formula  symmetry  system  method  remark  result  measured
W2GeSi3  Amm2  -  HSE06  -  DOS near E_F (about ±0.2 eV) 0.058 states/eV per atom  -
YNiB2  Amm2  +2.25% uniaxial strain along [100], other dimensions held  r2SCAN+rVV10  -  DOS near E_F (about ±0.2 eV) 0.556 states/eV per atom; mean Fermi velocity ⟨v_F⟩ 2.845 10⁵ m/s; strain energy per atom 4.142 meV per atom; uniaxial stress σ (positive in tension) 4.210 GPa  -
CsCl-type cobalt monosilicide  -  +1% uniaxial strain along [001], other dimensions held  LDA  -  DOS near E_F (about ±0.2 eV) 0.881 states/eV per atom; mean Fermi velocity ⟨v_F⟩ 2.608 10⁵ m/s; DOS spin polarization near E_F -52.82 %; largest on-site spin moment 0.478 Bohr magnetons; strain energy per atom 0.467 meV per atom; uniaxial stress σ (positive in tension) 1.999 GPa  -
AlPt2In  Pmm2  -  PBEsol  -  DOS near E_F (about ±0.2 eV) 0.317 states/eV per atom; mean Fermi velocity ⟨v_F⟩ 8.353 10⁵ m/s  -
Mo2Si  I4/mcm  -  LDA  -  DOS near E_F (about ±0.2 eV) 0.776 states/eV per atom  -
WTaAl2  Cmmm  on the lattice of TiTaAl2  r2SCAN+rVV10  -  DOS near E_F (about ±0.2 eV) 0.571 states/eV per atom; mean Fermi velocity ⟨v_F⟩ 5.807 10⁵ m/s  -
GaGeSb  P-3m1  -  r2SCAN  -  DOS near E_F (about ±0.2 eV) 0.051 states/eV per atom  -
PbP  P-3m1  -  PBEsol+D3  -  DOS near E_F (about ±0.2 eV) 0.562 states/eV per atom; mean Fermi velocity ⟨v_F⟩ 7.472 10⁵ m/s  -
BaAuMg2Si  I4mm  -  MS2  -  DOS near E_F (about ±0.2 eV) 0.389 states/eV per atom  -
TaRh2Ga  I4/mmm  -  HISS  -  DOS near E_F (about ±0.2 eV) 0.083 states/eV per atom  -
1T-SiTe2  P-3m1  -1% uniaxial strain along [11-20]  HISS+SOC  -  DOS near E_F (about ±0.2 eV) 0.254 states/eV per atom; mean Fermi velocity ⟨v_F⟩ 5.089 10⁵ m/s  -
Sc3As2S  Immm  at 20 GPa  r2SCAN+D3(BJ)  -  DOS near E_F (about ±0.2 eV) 0.240 states/eV per atom  -
Ba2SbBr  P4/mmm  -  PBEsol  -  DOS near E_F (about ±0.2 eV) 0.143 states/eV per atom; G_H 16.00 GPa; polycrystalline Young's modulus (Hill) 40.39 GPa; c11 44.86 GPa; c12 26.79 GPa; c13 6.01 GPa  -
B20 MnSi  P213  +1.5% biaxial strain in the (001) plane  v2-sregTM  -  DOS near E_F (about ±0.2 eV) 0.509 states/eV per atom; DOS spin polarization near E_F -74.14 %; largest on-site spin moment 1.091 Bohr magnetons  unstrained MnSi (cubic B20, P213): ordered moment = 0.4 μB (for Mn, helimagnetic ordered state)
ZrCu2Ga  Fm-3m  -  MS-PBEl  -  DOS near E_F (about ±0.2 eV) 0.285 states/eV per atom; mean Fermi velocity ⟨v_F⟩ 7.824 10⁵ m/s  -
Ti2InC MAX phase  -  +3.6% biaxial strain in the (10-10) plane  rMS-RPBEl  -  DOS near E_F (about ±0.2 eV) 0.320 states/eV per atom  -
Zr5TiSn2  I4/mmm  +3% shear strain between [001] and [110]  HSE06  -  DOS near E_F (about ±0.2 eV) 0.816 states/eV per atom; strain energy per atom 5.061 meV per atom; τ 2.521 GPa  -
La2Pd2Si  Immm  -  SG4  doubtful: the average over energy may be far from the value at the Fermi level itself, and can even change the other way  DOS near E_F (about ±0.2 eV) 0.463 states/eV per atom  -
VPd2Zn  P4/mmm  -  WC  -  DOS near E_F (about ±0.2 eV) 0.599 states/eV per atom; mean Fermi velocity ⟨v_F⟩ 4.179 10⁵ m/s  -
Zn7Rh2  P-31m  -  r2SCAN  -  DOS near E_F (about ±0.2 eV) 0.568 states/eV per atom  -
YRuCu  Imma  -2% biaxial strain in the (001) plane  HSE06  -  DOS near E_F (about ±0.2 eV) 0.422 states/eV per atom; strain energy per atom 9.467 meV per atom; mean in-plane stress σ_∥ (positive = tensile) -4.618 GPa  -
Zr6Si2P  P-62m  on the lattice of Zr6Al2P  HSE06  -  DOS near E_F (about ±0.2 eV) 0.291 states/eV per atom  -
Ta4WNb  P4/mmm  -  LDA  -  DOS near E_F (about ±0.2 eV) 1.153 states/eV per atom  -
VSi  P213  -  LDA  -  DOS near E_F (about ±0.2 eV) 0.497 states/eV per atom  -